Calculated properties

Formula & Space group & Case & Theory & Remark & Result \\
\hline
copper dialuminide & I4/mcm & S at a vacancy of Al near Al on Cu's site & PBEsol + defect scattering theory & not checked against measurements & direction-averaged residual resistivity per atomic percent in the dilute limit 12.2 μΩ cm per at.% \\
grain-boundary diffusion of Si along the (10$\bar{1}$2)[1$\bar{2}$10] symmetric tilt boundary of hcp Ru & - & - & RPBE & the same calculation in r2SCAN missed its lab check; may depend on the cell's width & Si interstitial(cy) migration barrier along [10$\bar{1}$$\bar{1}$] 2.80 eV \\
one iridium atom incorporated in gamma-phase TiAl at the aluminum lattice site 2.7 Å below the (110) surface terminated by aluminum & - & hkl relative to the axes of the 4-atom unit cell & rev-vdW-DF2 & - & h_Ir above the clean-surface top atomic plane -2.79 Å; displacement Δr of Ir from its nominal lattice site 0.05 Å; nearest-neighbor Ir–Al distance 2.71 Å; nearest-neighbor Ir–Ti distance 2.79 Å; Bader charge on Ir -2.85 e; maximum displacement of the host atoms 0.08 Å \\
Pca2₁ HfO$_2$ with Ca on 3.12% and Mo on 3.12% of the cation sites & - & relaxed lattice parameters and positions (zero stress), one Hf$_{30}$CaMoO$_{64}$ SQS, no configurational averaging & r2SCAN+rVV10 & - & effective coordination number (ECN) of O 3.3; mean interatomic distance from O to its bonded neighbors 2.121 Å \\
bare, unpassivated (100) MgO & - & surface Mg atom (bonded to 5 O, and to Cl of the adsorbate; level with the adsorbate-free surface's top heavy atom) beside the adsorbed product of the step Si2Cl6 → SiCl3* + SiCl3* (SiCl3 = trichlorosilyl), adsorbed at an areal density of 0.71/nm² & r2SCAN ΔSCF on r2SCAN+rVV10 geometries & its lab check passed, but had no case like this; its calibration, in a metal, may not carry over; the product may have lower forms & E$_B$(Mg 2p3/2) (adsorbate-free surface E$_{vac}$ = 0, calibrated to one experimental line) 54.06 eV \\
In-Ga-Zn oxide (amorphous, 1:3:2 metal atomic ratio) & - & O atom (neighbours Ga at 1.83 Å (which has 4 O), Zn at 1.97 Å (4 O), In at 2.10 Å (4 O); 3.11 Å from the defect) at an O vacancy holding one H (charge 0; as H on metal; the missing O was bonded to 1 In and 2 Ga; nearest metals Ga at 1.8 Å, Ga at 2.0 Å, In at 2.4 Å, Zn at 3.3 Å and In at 3.6 Å) & HSE06 on r2SCAN geometries & a learned potential made the glass; this form is never the stable one in HSE06 & local s spin magnetization inside the PAW sphere 0.008 electrons; p component of the local spin magnetization in the PAW sphere 0.062 electrons \\
In-Ga-Zn oxide (amorphous, 1:1:4 metal atomic ratio) & - & Ga atom (bonded to 4 O at 1.79 to 1.94 Å), defect-free, melt-quenched sample 6 & r2SCAN & such values missed their lab check; a learned potential made the glass & ⁷¹Ga QCC (C_Q) -28.9 MHz; η$_Q$ 0.49 \\
regular aluminum-oxygen bond near the interface of amorphous Al$_2$O$_3$ on amorphous SiO$_2$ & - & 0.6 Å into the amorphous Al2O3 from interface 1, total charge 0, reaction: among the atoms of Al-O + HF, a step that breaks Al-O, Al-O, Al-F and O-H and forms Al-F, Al-F, O-H and O-H & HSE06 & one path at one site in one model; a more direct path may be much lower; not checked against measurements & energy of the transition state with respect to the neutral site plus free HF 1.58 eV \\
decomposition of SiH$_4$* to SiH$_3$* + H* over silicon-terminated Mo$_3$Si(110) with preadsorbed chlorine (8.9 atoms/nm²) & - & in-plane cell area 1.35 nm² & r2SCAN+rVV10//rev-vdW-DF2 & the same calculation in rev-vdW-DF2 missed its lab check on clean surfaces' barriers; the layer rearranges into a higher form than its reference, and a lower one may exist; it binds differently on the clean surface & transition-state energy relative to that on the clean surface, both referenced to the gas phase 2.14 eV \\
bare Ni(111) facet & - & reaction MoCl5 → MoCl4* + Cl* (dissociative adsorption), A = 0.83 nm² per surface cell & r2SCAN+rVV10 & - & TS bond length of the Mo–Cl bond that is cleaved 3.03 Å; lower bound on the imaginary vibrational wavenumber of the transition state 74 1/cm \\
rutile SnO2 & P42/mnm & Ti on Sn's site, neutral & HSE06 (partly with r2SCAN force constants) + T-matrix & not checked against measurements & lowest phonon scattering resonance frequency (sharp or broad) from phase-shift analysis 7.9 THz \\
Ge(111) with one H bonded to every outermost Ge atom & - & etch step (*Ge)3Ge(OCH3) + HCl(g) → (*Ge)2GeCl(OCH3) + *GeH (HCl breaking the Ge-Ge back bond), surface area of 1.25 nm² per cell & r2SCAN+rVV10 & - & equilibrium length of the newly formed Ge-Cl bond in the optimized product structure 2.21 Å; equilibrium length of the newly formed Ge-H bond in the optimized product structure 1.54 Å \\
ordered Ga$_{0.75}$Al$_{0.25}$P & P$\bar{4}$3m & oxygen substituting for phosphorus, atomically ordered alloy & HSE06 & - & d$_{min}$(O–Al), q = +1 1.87 Å; off-center distance of the O dopant, charge state +1 0.38 Å; d$_{min}$(O–Al), q = 0 1.85 Å; off-center distance of the O dopant, charge state 0 0.55 Å; d$_{min}$(O–Al), q = -1 1.74 Å; off-center distance of the O dopant, charge state -1 0.87 Å \\
gas-phase ligand exchange TiCpCl3 + AlCl3 → TiCl4 + AlCpCl2 & - & - & transition-state theory with Eckart tunneling on PW6B95-D3(BJ)//ωB97X-D3(BJ) & not checked against measurements & log10(k$_∞$/cm³ molecule⁻¹ s⁻¹) at 100 °C -27.9; log10(k$_∞$/cm³ molecule⁻¹ s⁻¹) at 200 °C -25.4; log10(k$_∞$/cm³ molecule⁻¹ s⁻¹) at 300 °C -23.8; log10(k$_∞$/cm³ molecule⁻¹ s⁻¹) at 400 °C -22.6 \\
amorphous GaZnO_x (Ga/Zn = 5/1) & - & O atom (bonded to 2 Ga and 1 Zn at 1.83 to 2.03 Å), defect-free, melt-quenched sample 6 & HSE06 on r2SCAN geometries & such values missed their lab check; a learned potential made the glass & ¹⁷O quadrupole coupling C_Q (eQV_zz/h) 4.05 MHz \\
Mg on the Sc site at the Σ5 (310)[001] symmetric tilt grain boundary of L1_2 Al$_3$Sc & - & 0.95 solutes per nm² of boundary & PBEsol & not checked against measurements & E$_{seg}$ at the most stable site vs. the same site type in bulk Al$_3$Sc (negative if bound) -1.03 eV \\